When SiPH<sub>6</sub>I [Cm] (element: I) is calculated with r2SCAN+D4, the field gradient Vzz at I is 62.03 10²¹ V/m², the asymmetry η of the gradient at I is 0.01, the quadrupole coupling of ¹²⁷I is 1031.9 MHz and the frequency of ¹²⁷I's highest NQR line is 309.6 MHz.